| crystal | symmetry | system | method | remark | work function [eV] |
|---|---|---|---|---|---|
| orthorhombic Ti2NbAl9(001) | Immm | 11.5 Å thin film | r2SCAN+rVV10+SOC | - | 4.50 |
| tetragonal Fe2AlSi(110) | P4/mmm | 11.8 Å thin film | DFT (PBEsol) | - | 4.88 |
| orthorhombic TiIr2(010) | Cmmm | 17.7 Å thin film | optB88-vdW | - | 4.62 |
| rhombohedral RhNiSi4(11-20) | R-3m | 3.9 Å thin film | HSE06 hybrid DFT | - | 4.69 |
| tetragonal WIr2Al(110) | P4/mmm | 10.0 Å thin film | HSE06 hybrid DFT | - | 4.79 |
| monoclinic Pt2AuZn6(001) | C2/m | 15.7 Å thin film | r2SCAN+SOC | - | 3.96 |
| rhombohedral CdSnAsSb(11-20) | R3m | 6.7 Å thin film | r2SCAN meta-GGA | - | 4.99 |
| CuZn2Al | - | (100) film, about 9 Å thick (on the ordered crystal's own axes), with In for the outermost Al | HSE06 hybrid DFT | - | 4.23 |
| NbSe5 | - | I substitutional on Se (ISe) (next to 1 Nb and 2 Se) in a sheet, 1 of 30 replaced | DFT (PBEsol) | - | 4.63 |
| orthorhombic Pt5NiGeSi2(010) | Amm2 | 5.8 Å thin film | r2SCAN+rVV10 | - | 5.28 |
| monoclinic IrPdSi2(110) | P2_1/m | 8.8 Å thin film | OFR2 | - | 4.67 |
| tetragonal RhNi4Al5(101) | P4/mmm | 8.5 Å thin film | r2SCAN meta-GGA | - | 4.29 |
| Ti2Rh3 | - | (001) slab, thickness of about 8 Å, with substitution of the outermost Rh by Ir | MS0 | - | 4.73 |
| cubic LaRhSi(001) | P2_13 | 6.3 Å thin film | HSE06 hybrid DFT | - | 3.31 |
| monoclinic VHf2NbC4(010) | C2/m | 6.3 Å thin film | HSEsol | - | 3.56 |
| tetragonal PdAg4Zn5(101) | P4/mmm | 12.1 Å thin film | HSE06 hybrid DFT | - | 4.07 |
| SrVCoP2 | I-4m2 | (100) surface, 3.8 Å film | PBEsol+SOC | - | 4.18 |
| tetragonal Ti2VGe2(101) | P4/mbm | 10.8 Å thin film | rev-vdW-DF2 | - | 3.96 |
| CaCo2Sn2 | I4/mmm | (100) surface, 4.2 Å film | r2SCAN meta-GGA | - | 3.97 |
| monoclinic V9Mo2(110) | C2/m | 4.0 Å thin film | rev-vdW-DF2 | - | 4.27 |
| tetragonal Cu2HgSiS4(100) | I-42m | 13.5 Å thin film | DFT (PBEsol) | - | 5.91 |
| Sc3TeSe | P21/m | (010) surface, 3.9 Å film | DFT (PBEsol) | - | 3.23 |
| tetragonal Ti4CoSn(101) | P4/mcc | 6.0 Å thin film | HSE06 hybrid DFT | - | 3.98 |
| tetragonal SrMnSb2(100) | P4/nmm | 8.7 Å thin film | r2SCAN meta-GGA | not the ground state; doubtful | 3.53 |
| tetragonal Ti5WCo4(110) | P4/mmm | 4.3 Å thin film | HSE06 hybrid DFT | - | 4.16 |
| MgSc5Ni4 | P4/mmm | (110) surface, 4.5 Å film | r2SCAN meta-GGA | - | 3.26 |
| tetragonal ordered Hf0.5Zr1.5Au(110) | P4mm | 6.9 Å thin film | HSE06 hybrid DFT | - | 3.79 |
| KSmS2 | R-3m | (11-20) surface, 4.1 Å film | DFT (PBEsol) | - | 4.30 |
| tetragonal NbPd(110) | P4/mmm | 7.9 Å thin film | BLYP | - | 3.95 |
| VRuGa | I4mm | (100) surface, 10.5 Å film | r2SCAN meta-GGA | - | 4.19 |
| PdAu2Sn2 | C2/c | (001) surface, 13.1 Å film | HSE06 hybrid DFT | - | 4.53 |
| L12 NbRh3(311) | - | 7.0 Å thin film | vdW-DF3-opt1 | - | 4.59 |